Calculated properties

With PBEsol, we obtain for rutile-type TiO2 with 4 Hf substituted for Ti per 8 formula units (space group Cm, single quasi-random configuration, relaxed stress-free cell, referred to ideal rutile axes with a ≤ b) (remark: the same calculation in PBEsol on the r2SCAN+rVV10 structure missed its lab check) an optical relative permittivity parallel to a of 5.62, a high-frequency dielectric constant along b of 5.62 and an ε_∞ (E ∥ c) of 6.56.
Calculations on an O atom (bonded to 1 In and 2 Ga at 1.80 to 2.17 Å) in low-density a-InGaZnO4 model with ρ = 5.53 g·cm⁻³ (defect-free, melt-quenched sample 3) with LAK on r2SCAN geometries (remark: such values missed their lab check; a learned potential made the glass) yield a ¹⁷O quadrupolar coupling constant C_Q of 3.93 MHz.
Calculations on a F interstitial defect complexed with a F interstitial defect in bixbyite In2O3 (charge -1, spin 1/2, about C1 symmetry, nucleus: In with 6 O at 2.07 to 2.21 Å, 2.13 Å from the atom with the most spin) with HSE06 (remark: the isotropic part lacks core polarization) yield an isotropic hyperfine coupling constant a_iso for ¹¹⁵In of -94.1 MHz and an anisotropic ¹¹⁵In hyperfine interaction constant b (A∥ = a + 2b) of -2.10 MHz.
Calculations on the vapor-phase elimination of atomic Cl from MgCl(OH) to give Mg(OH) with r2SCAN-D4//ωB97X-D3(BJ) (remark: not checked against measurements) yield a 0 K bond dissociation energy of 4.73 eV.
Calculations on Ir(CH3C(O)CC(CH3)O)(acac)2 adsorbed on Ir(111) (acac: acetylacetonate) with rev-vdW-DF2 (remark: this method missed its lab check) yield an energy of formation from Ir(s), CH4(g), H2O(g) and H2(g) of 14.65 eV.
With ωB97M-V//ωB97X-D3(BJ), we obtain for the gas-phase dissociation Si(SiMe3)F2⁻ → Si(SiMe3)F⁻ + F (remark: not checked against measurements) a D(0 K) of 6.08 eV.
Calculations on the reaction OH* + Hacac → acac* + H2O (Hacac = acetylacetone (enol)) on TiN(111) capped by 1 ML O in the next-layer N positions, with one in three O bearing H (in-plane cell area 0.93 nm², pressure of the gas 10 Pa) with transition-state theory on optB88-vdW//r2SCAN+rVV10 (remark: r2SCAN+rVV10 missed its lab check on sticking probabilities; a higher saddle may lie on the way) yield a log10 of the net rate per site in s⁻¹ at 150 °C, ignoring competing reactions of -23.6, a log10 of the net rate per site in s⁻¹ at 250 °C, ignoring competing reactions of -19.2, a log10 of the net rate per site in s⁻¹ at 350 °C, ignoring competing reactions of -16.2 and a log10 of the net rate per site in s⁻¹ at 450 °C, ignoring competing reactions of -14.0.
Calculations on the gas-phase dissociative ionization e⁻ + SnMe3(SiCl3) → SnMe2(SiCl3) + CH3⁺ + 2 e⁻ with PBE0-D3(BJ)//ωB97X-D3(BJ) (remark: not checked against measurements) yield a 0 K thermochemical threshold energy of 12.82 eV.
Calculations on the SiF2Cl⁺ + F + 2e⁻ channel in electron ionization of gaseous SiF3Cl with ωB97M-V//ωB97X-D3(BJ) (remark: not checked against measurements) yield a 0 K thermochemical threshold energy of 15.35 eV.
With B2GP-PLYP-D3(BJ)//ωB97X-D3(BJ), we obtain for gaseous CH2FBr (name: bromofluoromethane) (remark: not checked against measurements) an adiabatic electron affinity for forming the anion as weakly bound fragments of 0.70 eV and a VDE of the anion (dissociated into weakly bound fragments) of 3.56 eV.
With RPBE//rev-vdW-DF2, we obtain for SiHI(ads) on Cu(111) (remark: the same calculation in rev-vdW-DF2 missed its lab check) an energy of formation from SiH4(g), HI(g) and H2(g) of -0.57 eV.
Calculations on ZnO (P63mc) at a doping level of 1.2×10²¹ cm⁻³ (2.78% substitution of Zn by Be) (non-SOC calculation, ordered array of neutral impurities, host at its undoped r2SCAN lattice constants) with TASK on r2SCAN geometries (remark: not checked against measurements) yield a doped-to-undoped conduction band velocity ratio at the filling level for one electron per dopant, corrected for supercell band folding of 0.99, an unfolded conduction-band spectral weight at the Fermi level expected for one electron per dopant of 98 %, a proportion of conduction-band wavefunction weight on Be sites at E_F assuming one electron per dopant of 0.4 % and a projected weight of the undoped conduction band on the atom to be replaced, at the level one electron per dopant would reach of 1.2 %.
With DD-PBE0 on HSE06 geometries, we obtain for a vacancy of Si next to interstitial O in diamond cubic Si (Fd-3m) (charge -1, spin 1/2, about C2v symmetry, nucleus: Si with 4 Si at 2.36 to 2.37 Å, 6.08 Å from the atom with the most spin, mean of 2 alike) (remark: the isotropic part lacks core polarization) a ²⁹Si isotropic hf coupling (A_xx + A_yy + A_zz)/3 of -12.2 MHz and an anisotropic ²⁹Si hyperfine constant b (A∥ = a + 2b) of -1.66 MHz.
With r²SCAN, we obtain for a vacancy of Ge next to a vacancy of O in rutile GeO2 (P42/mnm) (charge -2) a mean QTAIM charge q(O) of 2 atoms 3.4 Å from the centre of the defect of -1.28 e, a net Bader charge of one germanium atom located 3.5 Å from the centre of the defect of 2.59 e, a net Bader charge of one oxygen atom located 3.5 Å from the centre of the defect of -1.29 e, a net Bader charge of one oxygen atom located 3.6 Å from the centre of the defect of -1.28 e, a net Bader charge of one germanium atom located 3.8 Å from the centre of the defect of 2.56 e and a net Bader charge of one germanium atom located 4.2 Å from the centre of the defect of 2.57 e.
Calculations on the ruthenium (0001) surface with adsorbed PF3 (A = 1.02 nm²) with harmonic free energies on rev-vdW-DF2 (remark: rough, and ignores reactions) yield an equilibrium surface coverage at 200 °C under 10 Pa of PF3 of 3.9 per nm², an equilibrium surface coverage at 300 °C under 10 Pa of PF3 of 3.9 per nm² and an equilibrium surface coverage at 400 °C under 10 Pa of PF3 of 3.9 per nm².
With r²SCAN, we obtain for a single H substituting for one O in amorphous Ga–Zn oxide of composition Ga:Zn = 5:1 (Ga-bound H in charge state -1, bond length 1.56 Å, min. H···O separation 2.44 Å) (remark: a learned potential made the glass; this method's wavenumbers just missed their lab check) a highest harmonic wavenumber of H of 1888 cm⁻¹ and a Bader atomic charge of H of -0.40 e.